crystal & symmetry & functional & result \\
\hline
Al$_{2}$BiP & I-42d & r2SCAN & heat of formation -0.32 eV per atom \\
LaNaO$_{6}$Zr$_{2}$ & Imm2 & r2SCAN+rVV10 & average volume per atom 13.4 Å^3/atom \\